DFT results

crystal  method  ideal work of separation [J/m2]  minimum interfacial distance [Å]  interface dipole Δ [eV]
SrV$_{2}$O$_{6}$(100)/PbS(111) interface  r²SCAN+rVV10  0.246  2.67  2.20